Formula & Space group & Functional & Average effective mass of holes with the HSE06 hybrid functional [m_0] \\
\hline
YInS2 (yttrium indium sulfide) & R-3m & HSE06 with spin-orbit coupling where it matters, averaged at 300 K, over all directions & 0.30 \\
ordered TlIn0.75Al0.25S2 & Cc & HSE06 with spin-orbit coupling where it matters, averaged at 300 K, over all directions & 0.58 \\